r²SCAN+rVV10//rev-vdW-DF2 predicts that gaseous CdI2 in the saturated vapor over solid CdI2 (layered structure, space group P-3m1, 1 formula unit per primitive cell) (remark: the same calculation in rev-vdW-DF2 missed its lab check on differences between like compounds; melting and decomposition are ignored) has a vapor mole fraction y_i at P_sat = 1 Torr of 0.98. r²SCAN-D4//rev-vdW-DF2 gives gaseous Al2(NEt2)2H4 in the saturated vapor over solid Al2(NEt2)2H4 (molecular crystal, space group P21/c, 2 formula units per primitive cell) (remark: the same calculation in rev-vdW-DF2 missed its lab check on differences between like compounds; melting and decomposition are ignored; this method overstates metal-organics' vapor pressures, on average over tenfold; a very soft mode may overstate the entropy and pressure) a vapor mole fraction y_i at P_sat = 1 Torr of 1. r²SCAN-D4//rev-vdW-DF2 gives gaseous Al2(C6H12NO)2(Me)4 in the saturated vapor over solid Al2(C6H12NO)2(Me)4 (C6H12NO has SMILES CC([O-])=NC(C)(C)C) (molecular crystal, space group C2) (remark: the same calculation in rev-vdW-DF2 missed its lab check on differences between like compounds; melting and decomposition are ignored; this method overstates metal-organics' vapor pressures, on average over tenfold) a vapor mole fraction y_i at P_sat = 1 Torr of 0.044. r²SCAN+rVV10//rev-vdW-DF2 predicts that gaseous InC4H12Sb in the saturated vapor over solid In3(C2H6Sb)3(Me)6 (C2H6Sb has SMILES [CH3][Sb-][CH3]) (crystalline molecular solid, P21/c symmetry, primitive-cell Z = 4) (remark: the same calculation in rev-vdW-DF2 missed its lab check on differences between like compounds; melting and decomposition are ignored; a very soft mode may overstate the entropy and pressure) has a vapor mole fraction y_i at P_sat = 1 Torr of 0.0012. r²SCAN-D4//rev-vdW-DF2 gives gaseous InC9H23N2O in the saturated vapor over solid In2(C7H17N2O)2(Me)4 (C7H17N2O has SMILES CN(C)CC([O-])CN(C)C) (molecular crystal, space group P-1, 1 formula unit per primitive cell, an ordered model of a disordered crystal) (remark: the same calculation in rev-vdW-DF2 missed its lab check on differences between like compounds; melting and decomposition are ignored; this method overstates metal-organics' vapor pressures, on average over tenfold; a very soft mode may overstate the entropy and pressure) a vapor mole fraction y_i at P_sat = 1 Torr of 0.0013. rev-vdW-DF2 gives gaseous Re2(CO)10 in the saturated vapor over solid Re2(CO)10 (crystalline molecular solid, C2/c symmetry, primitive-cell Z = 2) (remark: this method missed its lab check on differences between like compounds; melting and decomposition are ignored; this method overstates metal-organics' vapor pressures, on average over tenfold; this functional's sublimation energies depend on the pseudopotentials) a vapor mole fraction y_i at P_sat = 1 Torr of 1. r²SCAN-D4//rev-vdW-DF2 gives gaseous Ga2(NiPr2)2H4 in the saturated vapor over solid Ga2(NiPr2)2H4 (hypothetical molecular crystal built by substitution into the Al analogue's structure, C2/c, 2 f.u. per primitive cell) (remark: the same calculation in rev-vdW-DF2 missed its lab check on differences between like compounds; melting and decomposition are ignored; this method overstates metal-organics' vapor pressures, on average over tenfold; a very soft mode may overstate the entropy and pressure) a vapor mole fraction y_i at P_sat = 1 Torr of 0.99. rev-vdW-DF2 predicts that gaseous RhC22H38N4 in the saturated vapor over solid Rh2(C11H19N2)4 (C11H19N2 has SMILES CC(C)(C)c1cc(C(C)(C)C)[n-]n1) (crystalline molecular solid, C2/c symmetry, primitive-cell Z = 2) (remark: this method missed its lab check on differences between like compounds; melting and decomposition are ignored; this method overstates metal-organics' vapor pressures, on average over tenfold; this functional's sublimation energies depend on the pseudopotentials) has a vapor mole fraction y_i at P_sat = 1 Torr of 1e-09.